First-principles data

Task: estimate the r²SCAN+rVV10 result for MgSb$_{3}$ (space group Pmm2, orthorhombic).
Answer: colour parameter L* 84, CIELAB a* (+ red, − green) -4, b* 7 and colour coordinate C* (CIELAB) 8

Task: estimate the HSE06 result for NaLaCu$_{2}$As$_{2}$ (space group P$\bar{3}$m1, trigonal).
Answer: calculated band gap 0.00 eV

Task: estimate the r²SCAN result for Zr$_{2}$Ti$_{5}$Ni$_{2}$Al (space group P4/mbm, tetragonal).
Answer: ε$_{2}$^inter(0.5 eV) 64, ε$_{2}$^inter(0.75 eV) 55, ε$_{2}$^inter(1 eV) 42, ε$_{2}$^inter(1.25 eV) 35, ε$_{2}$^inter(1.5 eV) 30 and ε$_{2}$^inter(2 eV) 26

Q: What does r²SCAN give for La3AgSn2 (space group Pnma)?
A: The heat of formation is -0.76 eV/atom.

Q: What does r²SCAN give for stannite copper manganese tin sulfide (space group I$\bar{4}$2m, tetragonal)?
A: The ⟨μ$_{spin}$(Mn)⟩ including induced moments is 5 μB.

Q: What does r²SCAN give for Ti4CrIn3 (space group P4/mmm)?
A: The per-atom electron population of the occupied Ti(3d) states is 2.9, the barycentre of the filled part of the Ti 3d band referenced to the Fermi energy is -1.48 eV, the per-atom electron population of the occupied Cr(3d) states is 5.3, the barycentre of the filled part of the Cr 3d band referenced to the Fermi energy is -1.55 eV, the per-atom electron population of the occupied In(5s) states is 1.1 and the barycentre of the filled part of the In 5s band referenced to the Fermi energy is -6.33 eV.

Q: What does r²SCAN give for LaMgGa (space group Pnma, orthorhombic)?
A: The resistivity–mean free path product along the worst axis is 47.0 ×10⁻¹⁶ Ω m².

Task: estimate the r²SCAN result for Y$_{3}$ScAg$_{4}$ (space group P4/mmm, tetragonal).
Answer: colour parameter L* 70, CIELAB a* (+ red, − green) 7, b* 6 and colour coordinate C* (CIELAB) 9

Q: What does r²SCAN give for elemental gallium (Ga) (space group Cmcm, orthorhombic)?
A: The average Bader charge of Ga is 0.00 e.

Task: estimate the r²SCAN+U result for BaCoF$_{5}$ (space group P2$_{1}$2$_{1}$2$_{1}$, orthorhombic).
Answer: hole effective mass along the b axis 4.7 m_0, hole effective mass along the c axis 21 m_0 and a-axis hole effective mass 38 m_0

Q: What does r²SCAN give for Y4Pd2Zn5 (space group P2/m)?
A: The R at λ = 450 nm is 52 %, the R at λ = 550 nm is 59 %, the R at λ = 633 nm is 62 % and the R at λ = 650 nm is 63 %.

Q: What does r²SCAN+rVV10 give for tantalum(IV) selenide (TaSe$_{2}$) (space group Pm, monoclinic)?
A: The CBM effective mass is 1.60 m_0.

Task: estimate the r²SCAN+rVV10 result for CsPd$_{2}$Cl$_{8}$ (space group P2/m, monoclinic).
Answer: average Bader charge of Cs 0.89 e, average Bader charge of Pd 0.97 e and average Bader charge of Cl -0.35 e

Q: What does r²SCAN+rVV10 give for Cs2TlScBr6 (space group R-3)?
A: The EFG V$_{zz}$ (Cs) is 1.80 ×10²¹ V/m², the η of the EFG at Cs is 0.00, the absolute value of eQV_zz/h at the cesium nucleus is 0.149 MHz, the highest zero-field quadrupole resonance frequency of the Cs nuclei is 0.032 MHz, the EFG V$_{zz}$ (Tl) is 4.18 ×10²¹ V/m² and the η of the EFG at Tl is 0.00.

Task: estimate the r²SCAN+U result for KMnF$_{6}$ (space group P$\bar{1}$, triclinic).
Answer: E above hull 50 meV/atom and ρ$_{calc}$ 3.19 g/cm3

Task: estimate the r²SCAN+U result for Mn$_{2}$GaCr$_{3}$O$_{8}$ (space group R$\bar{3}$m, rhombohedral).
Answer: per-atom electron population of the occupied Mn(3d) states 5.2, centre of gravity of the occupied Mn 3d states with respect to the top of the valence band -2.21 eV, per-atom electron population of the occupied Ga(4s) states 0.5, centre of gravity of the occupied Ga 4s states with respect to the top of the valence band -6.41 eV, per-atom electron population of the occupied Ga(4p) states 0.7 and centre of gravity of the occupied Ga 4p states with respect to the top of the valence band -5.01 eV